First-principles data

Compound  Symmetry  Functional  Remark  Result
TaHfN(111) surface  P4/nmm  DFT (PBEsol)  -  WF 3.20 eV
Sn₂MnLi₄Se₇(111̄) surface  Cc  r2SCAN meta-GGA  -  surface energy σ 0.34 J/m^2
Rh4Cu  R-3m  r2SCAN meta-GGA  -  mean interband contribution to Im ε between 800 and 2500 nm 87.0; average C_abs/V of a small sphere in water (λ = 700–1350 nm) 1.5 μm² per μm³; average C_abs/V of a small sphere in water (λ = 400–700 nm) 8.0 μm² per μm³
rhombohedral MoS₂  -  r2SCAN meta-GGA  -  calculated EP at the smallest direct gap 2.74 eV
enargite-type Cu₃PSe₄  -  Boltzmann equation in r2SCAN  -  wave-like tunneling fraction of the lattice thermal conductivity at room temperature from the Boltzmann transport equation with r2SCAN 4.48 %; lattice thermal conductivity anisotropy κ_max/κ_min at room temperature (r2SCAN) 1.27; lowest directional κL at room temperature (r2SCAN) 2.63 W/m·K; mean relative phonon linewidth at room temperature (r2SCAN) 3.4 %; directionally averaged lattice thermal conductivity κL at room temperature from the r2SCAN phonon BTE 2.91 W/m·K
HfSbTe  Immm  r2SCAN meta-GGA  without scattering by electrons; metallic, and in good metals electrons carry most of the heat; the lattice part leaves out scattering by electrons, so may be too high  a-axis lattice thermal conductivity at room temperature (r2SCAN, phonon BTE) 12.82 W/m·K; b-axis κl at room temperature obtained by solving the BTE with the r²SCAN functional 8.84 W/m·K; c-axis lattice thermal conductivity at room temperature from the Boltzmann transport equation with r2SCAN 8.24 W/m·K; isotopically pure average lattice thermal conductivity at room temperature (r2SCAN, BTE) 10.36 W/m·K; r2SCAN Boltzmann-transport lattice thermal conductivity κl along the best-conducting direction at room temperature 12.82 W/m·K
ordered Mg₀.₂Zn₀.₈S  P3m1  r2SCAN+rVV10  -  r2SCAN Boltzmann-transport lattice thermal conductivity κl along the best-conducting direction at room temperature 23.91 W/m·K
Mn3B  Cmcm  r2SCAN meta-GGA  -  enthalpy of formation -0.22 eV/atom